Calculated properties

r2SCAN+rVV10 run on amorphous SiO2 with 4.1 OH per nm², reaction C3H9Si* + H2 → C3H10Si + H* at a full inhibitor layer of (dimethylamino)trimethylsilane (bound by SiMe3(NMe2) + H* → SiC3H9* + C2H7N; 2.8 per nm²), 1.45 nm² cell (remark: one patch of a glass that a learned potential made; the slab has a lower form) finished: H–O bond length of the newly formed bond in the product = 0.96 Å
r2SCAN+rVV10 run on O-Ru(PhEt)(Et-chd·H)* on a-Al2O3 (7.2 OH per nm²), formed by reaction of Ru(PhEt)(Et-chd) with O-H*, reaction Ru(PhEt)(Et-chd·H)* + H2 → RuH(PhEt)(Et-chd·H)* + H* (with that H on an atom that held the fragment), slab cell with a surface area of 1.11 nm² (remark: a product has no bond to the surface, and might desorb; one patch of a glass that a learned potential made; other bonds change too; the reference surface relaxed to a lower form; the slab has a lower form; the surface rearranged as it relaxed) finished: H–O bond length of the newly formed bond in the product = 0.98 Å, Ru–H bond length of the newly formed bond in the product = 1.60 Å
r2SCAN+rVV10 run on amorphous HfO2 surface bearing 6.7 OH groups per nm², reaction aniline → aniline* (which only swaps a proton with the surface), slab cell with a surface area of 1.19 nm² (remark: one patch of a glass that a learned potential made; other bonds change too; the step only swaps a proton, and leaves the molecule whole) finished: H–O bond length of the newly formed bond in the product = 0.96 Å, N–Hf bond length of the newly formed bond in the product = 2.46 Å
r2SCAN+rVV10 run on amorphous MoO3 with 4.1 OH per nm² (a model of molybdenum's native oxide), reaction O-H* + RuO4 → O* and (RuO4·H)*, 1.46 nm² cell (remark: one patch of a glass that a learned potential made) finished: H–O bond length of the newly formed bond in the product = 0.98 Å